DFT results

metallic rhodium (space group Fm3̄m), freestanding 0.66 nm thick membrane with (111) surface orientation, made, 3-layer slab / RPBE on rescaled r2SCAN geometries (remark: not checked against measurements) / excess energy over the bulk crystal (0 K): 0.475 eV/atom / excess energy per nominal surface area (0 K): 1.78 J/m²
clean Si(001)-2×1, band of the Si-H stretch of SiH3 bonded to C (the higher in wavenumber of 2 such; one mode per cell) at the reacting site after the step SiH4(g) → SiH3* + H* (at the two atoms of one dimer (bare Si and bare C)), 2.4 nm² cell / r2SCAN+rVV10 (remark: the structure has an imaginary mode, so may not be a minimum; the product may have lower forms) / mean length of the stretching bonds: 1.481 Å / Cartesian force constant between the bond's two atoms (along the bond): 16.8 eV/Å²
interstitial hydrogen in amorphous indium gallium zinc oxide (In:Ga:Zn = 1:3:6), in charge state -1, bonded as H–O(Ga)(Zn)2 with O–Ga 1.89 Å and O–Zn 1.99, 2.12 Å, next O 1.87 Å from H / DFT (r2SCAN) (remark: a learned potential made the glass; this method's wavenumbers just missed their lab check) / harmonic O-H stretch wavenumber: 3412 cm-1 / O-H bond length: 0.981 Å / Bader charge of H: 0.61 e
bare Cu(111), reaction EtSH → SEt* + H* (dissociative adsorption), 0.88 nm² cell / r2SCAN+rVV10 / zero-point correction to the activation barrier (from the adsorbed state): -0.14 eV / zero-point correction to the transition-state energy (relative to the separated reactants): -0.12 eV / zero-point correction to the adsorption energy before reaction: 0.03 eV / zero-point correction to the reaction energy (from the separated reactants to the product): -0.03 eV
Ru(0001), with a quarter layer of O in hcp hollows (2×2), C atom (bonded to 3 H and N; one of 2 alike) of intact adsorbed 1,3-dimethylimidazol-2-ylidene, coverage 0.99 per nm² / r2SCAN on r2SCAN+rVV10 geometries (remark: a bond of the surface opens) / Bader charge of C (ground state): 0.29 e / Bader charge of C (with the core hole, counting its charge): -0.80 e / adsorbate's gain of Bader electrons with the core hole (which overstates the charge transfer): 0.60
gas-phase dissociation SiH3Me → SiH3 + CH3 / CCSD(T)//ωB97X-D3(BJ) (remark: not checked against measurements) / bond dissociation energy at 0 K: 3.73 eV
the gas-phase dissociative electron attachment e⁻ + FeH2(CO)4 → FeH(CO)4 + H⁻ / PBE0-D3(BJ)//ωB97X-D3(BJ) (remark: not checked against measurements) / thermochemical threshold energy at 0 K: 2.03 eV
CF adsorbed on the Ir(111)(2×2)-O surface with O in fcc hollows at 1/4 ML, coverage 0.98 per nm², reacted: split into CO (with O from the surface, on Ir) and F (on Ir), 1 C-F bond opened / rev-vdW-DF2 (remark: not checked against measurements; other products may be lower) / reactive adsorption energy from the gas (negative if exothermic): -6.08 eV
magnesium fluoride (space group P4₂/mnm), brittle cleavage parallel to the (100) crystallographic plane, rutile structure / DFT (r2SCAN) (remark: this method missed its lab check; leaves out plastic flow and lattice trapping) / Griffith mode-I fracture toughness (lowest over the crack front's directions): 0.493 MPa m^0.5 / Griffith mode-I fracture toughness (highest over the crack front's directions): 0.505 MPa m^0.5
(101̄4) surface of CoCl₂, reaction Co(THF)2* + 2 Cl* → Co vacancy + CoCl2(THF)2(g) at a top Co atom (originally bonded to 5 Cl), 1.49 nm² surface cell / rev-vdW-DF2//r2SCAN+rVV10 (remark: not checked against measurements) / desorption energy of the etch product: 1.57 eV
H-transfer step from adsorbed CH₃NHC to the W(110) surface, CH₃NHC* → CH₃NC* + H* / harmonic transition-state theory on optB88-vdW//rev-vdW-DF2 (remark: the same calculation in rev-vdW-DF2 missed its lab check on barriers) / log10 of the forward rate constant in s⁻¹ (200 °C): 3.5 / log10 of the forward rate constant in s⁻¹ (300 °C): 5.3 / log10 of the forward rate constant in s⁻¹ (400 °C): 6.6 / log10 of the backward rate constant in s⁻¹ (300 °C, per site at unit coverages): -1.2
clean (0001)-oriented β-Si₃N₄ slab, etch step HF(g) → F (on 1 Si) + H (on 1 N) (HF splitting its H-F bond, starting over Si and N), 1.50 nm² surface cell / rev-vdW-DF2//r2SCAN+rVV10 (remark: not checked against measurements; the surface is metastable, as it has a lower form) / reaction energy (from the separated reactants to the product): -3.48 eV / energy of the same dissociation (from the separated reactants to its lowest product found, which may be bonded otherwise than in the equation): -3.90 eV
amorphous HfF₄ (a-HfF₄), reaction Hf(PMe3)* + 4 F* → Hf vacancy + HfF4(PMe3)(g) at a top Hf atom (originally bonded to 6 F), 1.39 nm² surface cell / HSE06-D3(BJ)//r2SCAN+rVV10 (remark: not checked against measurements; one site of one small amorphous model) / desorption energy of the etch product: 3.39 eV
monoclinic zirconium oxide, Zn incorporated on the Zr sublattice, charge state -2, free-carrier scattering neglected, defect concentration 1 × 10²⁰ cm⁻³, directionally averaged / PBEsol (partly with r2SCAN force constants) + T-matrix and Boltzmann transport (remark: the same calculation in r2SCAN missed its lab check on dopants that give free carriers; the defect's scattering is probably a little low; the host's anharmonic force constants fit less well than usual) / lattice thermal conductivity at 300 K (free paths limited by boundaries to 20 nm): 4.40 W/(m K) / lattice thermal conductivity at 300 K (free paths limited by boundaries to 100 nm): 6.03 W/(m K) / lattice thermal conductivity at 300 K (free paths limited by boundaries to 1000 nm): 7.73 W/(m K)
OH-containing amorphous SiO₂ (OH/Si molar ratio 1/6, cell composition Si₃₆O₇₅H₆), one H2O molecule / transition-state theory on PBE0-D3(BJ) on r2SCAN+rVV10 geometries (remark: not checked against measurements; the glass is a bond-switching model; uncertain by an order of magnitude or more; a real film may be far more permeable; in some cells a lower path may be missing) / log10 of the permeability in mol/(m s Pa) (dilute gas, 200 °C, median over 5 cells): -18.8 / log10 of the permeability in mol/(m s Pa) (dilute gas, 400 °C, median over 5 cells): -17.8
3C-silicon carbide, Fe at an interstitial site, charge state 0, 2 unpaired spins / r2SCAN + T-matrix (remark: not checked against measurements; leaves out scattering by the defect's spin or reorientation) / resonant phonon-scattering frequency: 4.4 THz